DFT results

BaHf₃O₆ [P4/mmm]; PW91 (remark: doubtful: it includes the strain energy of another functional's geometry); ΔE_f -2.89 eV per atom
PbAu₂O₄ [I4₁/a]; PBEsol (remark: doubtful: the gap is so narrow that the bands may be inverted); harmonic mean of the directional hole effective masses 2.170 m_e
Pb₂ZrTiO₆ [P4mm]; HSE06; calculated direct band gap 4.176 eV
bcc Fe; PBE; Θ_D (elastic) 470.2 K [lab value: Debye temperature = 460 K (298 K, calorimetric, from heat capacity)]